Computed values

We ran DFT (PBE) on Tl2SrPbI6 [C2/m] (remark: doubtful: it includes the strain energy of another functional's geometry) and found that its formation energy referenced to the Cmcm phases of TlPbI3 and TlSrI3 is 1.176 meV atom⁻¹.